| Crystal | Space group | Method | Calculated E_g (G0W0, no excitonic correction) [eV] |
|---|---|---|---|
| AgCdInS3 | I-42d | G0W0@r²SCAN, before the exciton | 1.66 |
| 3C-aluminum nitride | - | G0W0@r²SCAN, before the exciton | 5.35 |
| Sc2In4O9 (scandium indium oxide) | P-3c1 | G0W0@r²SCAN, before the exciton | 4.36 |
| GeAsSe | Pnna | G0W0@r²SCAN, before the exciton | 2.54 |